First-principles data

r2SCAN on HSE06 geometries predicts that Se on O's site in monoclinic HfO2 (P21/c) (charge -1, spin 1/2, on the O site with 3 Hf at a mean 2.08 Å, about C1 symmetry, nucleus: O with 3 Hf at 2.03 to 2.18 Å, 2.18 Å from the atom with the most spin) has an eQV_zz/h at the ¹⁷O nucleus of 1.63 MHz and a spin-up minus spin-down electron count in the atom's Voronoi cell of 0.047 electrons.

rev-vdW-DF2 gives Al(CH3)Cl2 on Al/Cu-terminated η2-CuAl(001) (axis setting b < c < a) a ΔZPVE on adsorption of 0.01 eV, a net adsorbate charge (Bader partitioning of the electron density) of -0.40 e, a change in work function due to adsorption of one adsorbate per 1.23 nm² of 0.18 eV and a highest-frequency harmonic mode of the adsorbate of 3012 1/cm.